Simulation summary

| formula | space group | system | theory | remark | result |
|---|---|---|---|---|---|
| relaxed-Si0.5Ge0.5(001)/SiO2 heterostructure | - | Ge dangling bond (backed by two Si and one Ge) (charge +1; 1.7 Å into the Si0.5Ge0.5 from the interface; nearest its centre are Ge at 0.0 Å, Si at 2.4 Å and Ge at 2.4 Å) in a stack | PBEsol on HSE06 geometries | atoms' shifts narrowly missed their lab check; one small model of the interface; the alloy is an ordered stand-in | defect-induced initial-state Ge 2p CLS of a single atom at 0.0 Å from the centre of the defect 1.19 eV; initial-state Si 2p core-electron binding energy shift (ΔCEBE) induced by the defect on one atom lying 2.4 Å from its centre, the lower in value of 2 classes at that radius 0.48 eV; defect-induced initial-state Si 2p binding-energy shift for one atom 2.4 Å from the defect center (higher-valued of 2 site types at that distance) 0.58 eV; defect-induced initial-state Ge 2p CLS of a single atom at 2.4 Å from the centre of the defect 0.55 eV; defect-induced initial-state O 1s CLS of a single atom at 3.1 Å from the centre of the defect 0.48 eV; defect-induced initial-state Ge 2p CLS of a single atom at 3.1 Å from the centre of the defect 0.45 eV |
| NiCl2(10-14) with one added NiCl2 unit | - | reaction Ni(CH3)* + Cl* → NiCl(CH3)(g) at the added Ni atom (originally bonded to 4 Cl), 1.44 nm² cell | RPBE//r²SCAN+rVV10 | not checked against measurements; another spin state is close in energy | energy to desorb the etch product 0.96 eV |
| reduced-density amorphous InGaZnO4 (ρ = 5.24 g cm⁻³) | - | O atom (neighbours Ga at 1.79 Å (which has 4 O), Ga at 1.79 Å (4 O); 2.98 Å from the defect) at an O vacancy (charge +2; the missing O was bonded to 2 In and 2 Zn; nearest metals Zn at 2.3 Å, Zn at 3.1 Å, In at 3.1 Å and In at 3.2 Å) | r²SCAN | not checked against measurements; a learned potential made the glass; without the cell's charged background, about 0.2 eV higher per unit of positive charge; with the core hole its sign may differ | initial-state contribution to the O 1s binding energy shift from the average over O atoms in the defect-free film -0.71 eV; initial-state contribution to the O 1s binding energy shift, referenced to the same atom with no defect present -0.94 eV |
| isolated system of one neutral argon atom and one neutral rhodium atom | - | most stable electronic state found within the spin-unrestricted approach | scalar-relativistic r²SCAN | - | S² expectation value at an internuclear distance of 0.6 Å 0.75; S² expectation value at an internuclear distance of 0.7 Å 0.75; S² expectation value at an internuclear distance of 0.8 Å 0.75; S² expectation value at an internuclear distance of 0.9 Å 0.76; S² expectation value at an internuclear distance of 1 Å 0.76; S² expectation value at an internuclear distance of 1.1 Å 0.76 |
| methylated amorphous SiO2 (a model of SiOCH), with 2.8 Si-CH3 and 1.4 OH per nm² | - | reaction O-H* + Ru(tmm)(CO)3 → O-Ru(CO)3(tmm·H)* (Ru(tmm)(CO)3 = tricarbonyl(trimethylenemethane)ruthenium) at a full inhibitor layer of pivalic acid (bound by tBuCOOH + OH* → C5H9O2* + H2O; 0.7 per nm²), 1.45 nm² cell | r²SCAN+rVV10 | one patch of a glass that a learned potential made; the slab may have a lower form | H–C distance of the forming or breaking bond in the activated complex 1.94 Å; Ru–O distance of the forming or breaking bond in the activated complex 2.73 Å; O–H distance of the forming or breaking bond in the activated complex 0.98 Å; Ru–C distance of the forming or breaking bond in the activated complex 3.14 Å |
| oxygen vacancy near the a-HfO2/a-InGa3Zn2O8 interface | - | 0.9 Å from interface 2 in a-HfO2, coordinated by 2 Hf and 1 Zn | HSE06 | one site in one model; one charge is only metastable; not converged with the cell's size; a lower structure may be missing; this method missed its lab check; includes rebonding | vertical defect level above the valence band edge of amorphous InGa3Zn2O8, charge state +1 to +2 1.87 eV; Franck-Condon relaxation energy in charge state +2 after the vertical transition from +1 1.87 eV; ΔQ = (Σ m_i ΔR_i²)^½ between charge states +2 and +1 12.2 amu^½ Å |
| the reaction Al(CH3)3* → Al(CH3)2* + CH3* on Al-terminated θ-CuAl2(001) precovered with 2.2 acac per nm² | - | 1.83 nm² cell, acac: acetylacetonate | rev-vdW-DF2 | this method missed its lab check on clean surfaces' barriers; the layer has a lower arrangement that the search missed; the layer rearranges into a higher form than its reference, and a lower one may exist; the barrier may be too low, as DFT didn't follow the whole path; getting through the layer probably has a higher barrier; it binds differently on the clean surface; the clean surface's cell may differ in width | transition-state destabilisation relative to the clean surface, both energies referenced to the gas (positive = less stable) 1.32 eV |
| BaIn2 | Imma | relaxed using the r2SCAN functional, a the shortest axis and c the longest | GGA-PBEsol | - | ρλ along the a axis at constant λ 36.6 ×10⁻¹⁶ Ω m²; resistivity–mean free path product for transport along b, constant-λ approximation 66.6 ×10⁻¹⁶ Ω m²; c-axis ρ₀λ figure of merit in the constant-mean-free-path approximation 61.8 ×10⁻¹⁶ Ω m²; ρλ (constant λ, from direction-averaged σ) 51.2 ×10⁻¹⁶ Ω m² |
| carbon-depositing step CC(CF3)O* → CF3CO* + C* on the (211) face of rhodium | - | - | rev-vdW-DF2 | not checked against measurements | ΔE_r (each adsorbed species calculated separately) -0.10 eV |
| LiMg2Ga | Fm-3m | crystal structure from r2SCAN | r²SCAN + Boltzmann transport with a constant mean free path | this method missed its lab check; the bands' parts of the mean Hall coefficient nearly cancel, so unequal scattering could change even its sign | single-band carrier concentration at 295 K from the absolute value of the mean R_H 5.02 ×10²² cm⁻³; ratio of Hall mobility to mean free path (in nm) at 295 K 0.517 cm2/V·s |
| reaction La(OH)3⁺(g) → La(OH)2⁺(g) + OH(g) | - | - | ωB97M-V//ωB97X-D3(BJ) | not checked against measurements | dissociation energy D_0 0.95 eV |
| aqueous [TaCl2(OH)3(H2O)] | - | octahedral, singlet | ωB97M-V/SMD//B3LYP-D4 with no outer waters | - | HOMO eigenvalue -10.153 eV; orbital energy of the possibly diffuse LUMO 0.389 eV; continuum solvation energy -106.9 kJ/mol; magnitude of the dipole moment 7.42 D |